Simulation summary

monoclinic O₂Zr (space group No. 14), Hf_Zr-Si_Zr, charge state -1, C1 symmetry by RPBE at r2SCAN's lattice → mean distance from Si to 3 O neighbours (for the defect's Si) 1.695 Å
cubic O₃Y₂ (space group No. 206), N_O-Si_Y, charge state +4, C1 symmetry by RPBE at r2SCAN's lattice → mean distance from Si to 3 O neighbours (for the defect's Si) 1.649 Å, mean distance from N to 2 O neighbours (for the defect's N) 1.482 Å